the rock salt SnAs (100) surface (space group Fm-3m) was studied in DFT (PBE), where its surface energy equals 0.31 J/m².